Within r2SCAN+rVV10, atomic Cl adsorbed on hydroxylated monoclinic HfO2(001), with 7.6 bridging OH per nm² (coverage 0.95 per nm²) is found to have a shortest Cl-Hf bond length between adsorbate and surface of 2.60 Å and a minimum H-bond length, surface O-H···Cl (H···acceptor distance) of 2.24 Å.